DFT results

W(110) (clean surface), (cyclopentadienyl)tris(dimethylamido)zirconium adsorbed on a full inhibitor layer of butanethiol (bound by BuSH → C4H9S* + ½ H2; 6.1 per nm²), less one molecule per cell,, 1.48 nm² supercell, gas pressure 10 Pa by transition-state theory on optB88-vdW//r2SCAN+rVV10 (remark: not checked against measurements; the reference layer relaxed to a lower form; with estimated vibrations) → log10 of the equilibrium fractional coverage by the intact molecule, ignoring reactions (250 °C) -7.9
amorphous HfO2 with 6.7 OH nm⁻² after the reaction O-H* + MoOF4 → O-MoOF3* + HF, H2 adsorbed, 1.19 nm² supercell, gas pressure 10 Pa by transition-state theory on HSE06-D3(BJ)//r2SCAN+rVV10 (remark: not checked against measurements; one patch of a glass that a learned potential made; the precursor's own reaction is doubtful) → log10 of the equilibrium fractional coverage by the intact molecule, ignoring reactions (250 °C) -7.6